Computed values

| compound | system | method | remark | result |
|---|---|---|---|---|
| single gas-phase pair of neutral Li and F atoms | lowest potential curve found, separated-atom asymptote set to zero | scalar-relativistic CCSD(T) | not checked against measurements | interaction energy (0.9 Å apart) 8.457 eV; interaction energy (1 Å apart) 2.185 eV; interaction energy (1.1 Å apart) -1.582 eV; interaction energy (1.2 Å apart) -3.775 eV |
| single gas-phase pair of neutral P and Xe atoms | lowest potential curve found, separated-atom asymptote set to zero | scalar-relativistic PBE0 | not checked against measurements | interaction energy (0.6 Å apart) 886.6 eV; interaction energy (0.7 Å apart) 539.3 eV; interaction energy (0.8 Å apart) 340.6 eV; interaction energy (0.9 Å apart) 226.7 eV; interaction energy (1 Å apart) 156.7 eV; interaction energy (1.1 Å apart) 109.6 eV |
| single gas-phase pair of neutral In and Pb atoms | lowest potential curve found, separated-atom asymptote set to zero | scalar-relativistic Hartree-Fock | not checked against measurements; lacks spin-orbit coupling, which matters here | interaction energy (2 Å apart) 5.667 eV; interaction energy (2.2 Å apart) 1.912 eV; interaction energy (2.4 Å apart) 0.085 eV; interaction energy (2.6 Å apart) -0.762 eV |
| single gas-phase pair of neutral K and Hf atoms | lowest potential curve found, separated-atom asymptote set to zero | scalar-relativistic ωB97M-V | not checked against measurements; lacks spin-orbit coupling, which matters here | interaction energy (1 Å apart) 145.0 eV; interaction energy (1.1 Å apart) 95.92 eV; interaction energy (1.2 Å apart) 64.77 eV; interaction energy (1.3 Å apart) 44.55 eV; interaction energy (1.4 Å apart) 31.04 eV; interaction energy (1.5 Å apart) 21.61 eV |
| an isolated pair of neutral Cu and Kr atoms | lowest electronic state found, relative to the separate atoms | scalar-relativistic PBE0 | not checked against measurements | interaction energy (0.25 Å apart) 10604.6 eV; interaction energy (0.3 Å apart) 6963.6 eV; interaction energy (0.35 Å apart) 4604.5 eV; interaction energy (0.4 Å apart) 3184.9 eV; interaction energy (0.45 Å apart) 2290.4 eV; interaction energy (0.5 Å apart) 1670.6 eV |
| single gas-phase pair of neutral K and Ba atoms | lowest potential curve found, separated-atom asymptote set to zero | scalar-relativistic PBE0 | not checked against measurements | interaction energy (3.25 Å apart) 0.392 eV; interaction energy (3.5 Å apart) 0.202 eV; interaction energy (3.75 Å apart) -0.038 eV |
| single gas-phase pair of neutral Ne and Al atoms | lowest potential curve found, separated-atom asymptote set to zero | scalar-relativistic r2SCAN | not checked against measurements | interaction energy (2.6 Å apart) 0.113 eV; interaction energy (2.8 Å apart) 0.051 eV; interaction energy (3 Å apart) 0.018 eV |
| single gas-phase pair of neutral Be and Rh atoms | lowest potential curve found, separated-atom asymptote set to zero | scalar-relativistic PBE0 | not checked against measurements | interaction energy (0.4 Å apart) 730.5 eV; interaction energy (0.45 Å apart) 524.5 eV; interaction energy (0.5 Å apart) 385.8 eV; interaction energy (0.6 Å apart) 220.8 eV; interaction energy (0.7 Å apart) 130.8 eV; interaction energy (0.8 Å apart) 77.55 eV |